[PBEsol on HSE06 geometries] 4H-carborundum, nitrogen interstitial, 4H polytype, charge 0, spin 1/2, about Cs symmetry, nucleus: Si with 4 C at 1.79 to 1.88 Å, 1.79 Å from the atom with the most spin, mean of 2 alike: spin-up minus spin-down electron count in the atom's Voronoi cell = 0.013 electrons
[r2SCAN on HSE06 geometries] elemental silicon-I, substitutional copper atom, charge 0, spin 1/2, about Cs symmetry, nucleus: Cu with 4 Si at 2.28 to 2.37 Å, part of the defect, 2.37 Å from the atom with the most spin (remark: not the lowest state that a search found; not HSE06's ground state; may be spin-contaminated; sensitive to the k-mesh): spin-up minus spin-down electron count in the atom's Voronoi cell = 0.171 electrons
[r2SCAN on HSE06 geometries] monoclinic hafnium dioxide (space group P2_1/c, No. 14), nickel interstitial, charge +1, spin 1/2, about Ci symmetry, nucleus: Hf with 7 O at 2.03 to 2.28 Å, 4.72 Å from the atom with the most spin, mean of 2 alike: spin-up minus spin-down electron count in the atom's Voronoi cell = -0.001 electrons
[r2SCAN on HSE06 geometries] beta-trisilicon tetranitride (space group P6_3/m, No. 176), carbon on the silicon site, charge -3, spin 1/2, about C1 symmetry, nucleus: Si with 4 N at 1.72 to 1.77 Å, 2.92 Å from the atom with the most spin (remark: this charge is never the stable one): spin-up minus spin-down electron count in the atom's Voronoi cell = 0.016 electrons
[HSE06 hybrid DFT] quartz (silicon(IV) oxide) (space group P3_221, No. 154), vanadium on the silicon site, charge -1, spin 1, about C2 symmetry, nucleus: Si with 4 O at 1.61 to 1.62 Å, 4.39 Å from the atom with the most spin, mean of 2 alike: spin-up minus spin-down electron count in the atom's Voronoi cell = 0.000 electrons